DFT results

| Formula | System | Functional | Remark | Change in specific resistance relative to the clean grain boundary [fΩ m²] | Resistance-area product [fΩ m²] | Average electron reflection coefficient [%] | Landauer conductance per unit area [×10¹⁵ S/m²] |
|---|---|---|---|---|---|---|---|
| tantalum at a Σ5 (001) twist boundary in body-centered cubic molybdenum | substituting for Mo, 2.01 solute atoms per nm² | LAK + Landauer transport | the same calculation in r2SCAN missed its lab check on pure metals' clean boundaries; may not be converged | 0.070 | 1.26 | 60.0 | 0.4780 |